First-principles data

Nb8Ni3Pt (I4mm) | r2SCAN | enthalpy of formation -0.18 eV/atom
Au1 Cu2 Zn1 (I4/mmm) | r2SCAN | enthalpy of formation -0.12 eV/atom